## step SiH$_{4}$* + F* → SiH$_{3}$* + HF* on Mo(110) with a preadsorbed F coverage of 7.1 nm⁻², simulation cell of 1.12 nm² in the surface plane
optB88-vdW//rev-vdW-DF2 results
remark: the same calculation in rev-vdW-DF2 missed its lab check on clean surfaces' barriers; the layer rearranges into a higher form than its reference, and a lower one may exist; an adsorbed state may be short-lived; only an estimate, as no saddle converged
transition-state energy relative to the separately adsorbed products: 0.50 eV

## the reaction SiH4* → SiH3* + H* on Rh(111) precovered with 7.0 Cl per nm², 1.01 nm² cell
optB88-vdW//rev-vdW-DF2 results
remark: the same calculation in rev-vdW-DF2 missed its lab check on clean surfaces' barriers; an adsorbed state may be short-lived
transition-state energy relative to the separately adsorbed products: 0.09 eV

## the reaction RuO2* → RuO* + O* on Ru(0001) precovered with 3.9 C per nm², 1.02 nm² cell
rev-vdW-DF2 results
remark: this method missed its lab check on clean surfaces' barriers; the layer rearranges into a higher form than its reference, and a lower one may exist; the search may have missed a lower arrangement of the layer
transition-state energy relative to the separately adsorbed products: 0.44 eV